Crystal  Space group  System  Functional  ρ₀λ product (constant mean free path approximation) [×10⁻¹⁶ Ω m²]
Ca4Rh3H12  Im-3m, #229  r²SCAN geometry  r²SCAN + spin-orbit coupling  18.6